Computed values

With GFN1-xTB (tight binding), we obtain for TaNb3S8 (P2/m) a density of states within about 0.4 eV of the Fermi energy of 0.886 states/eV per atom.